Computed values

Q: What does ωB97M-V//ωB97X-D3(BJ) give for H⁺ elimination from HNiPr$_2$⁺ in vacuum to yield (CH$_3$)$_2$CHNHC(CH$_3$)$_2$ (parent molecule: diisopropylamine) (remark: not checked against measurements)?
A: The ΔE of dissociation at 0 K is 9.48 eV.

Q: What does ωB97M-V//ωB97X-D3(BJ) give for the NbF$_3$⁺ + F dissociation pathway of isolated NbF$_4$⁺ (remark: not checked against measurements)?
A: The ΔE of dissociation at 0 K is 5.77 eV.

Task: estimate the ωB97M-V//ωB97X-D3(BJ) result for WCl$_2$Br⁻(g) → WCl$_2$⁻(g) + Br(g) (remark: not checked against measurements; includes a large, rough spin-orbit shift; a ground state's spin is unsure).
Answer: ΔE of dissociation at 0 K 3.54 eV

Task: estimate the ωB97M-V//ωB97X-D3(BJ) result for the gas-phase dissociation Si(OH)2(OEt)2⁺ → Si(OH)2(OEt) + OEt⁺ (rearranged) (remark: not checked against measurements).
Answer: ΔE of dissociation at 0 K 2.09 eV

Task: estimate the ωB97M-V//ωB97X-D3(BJ) result for the GaCl(OH)⁺ + Cl dissociation pathway of isolated GaCl$_2$(OH)⁺ (remark: not checked against measurements).
Answer: ΔE of dissociation at 0 K 0.96 eV

Q: What does ωB97M-V//ωB97X-D3(BJ) give for the gas-phase dissociation TiCpMe⁻ → TiMe + Cp⁻ (remark: not checked against measurements; a ground state's spin is unsure; more diffuse functions might bind the anion more)?
A: The ΔE of dissociation at 0 K is 2.68 eV.

Task: estimate the ωB97M-V//ωB97X-D3(BJ) result for the gas-phase dissociation Ni(MeCp)(OH)⁻ → Ni(OH)⁻ + MeCp (remark: not checked against measurements; the double hybrid and the other functionals disagree; a ground state's spin is unsure).
Answer: ΔE of dissociation at 0 K 3.39 eV

Task: estimate the ωB97M-V//ωB97X-D3(BJ) result for Mo(CO)(PH3)⁺ formation via neutral loss of CO from Mo(CO)2(PH3)⁺ in the gas phase (remark: not checked against measurements; unsure, as CCSD(T) disagrees; a ground state's spin is unsure).
Answer: ΔE of dissociation at 0 K 1.10 eV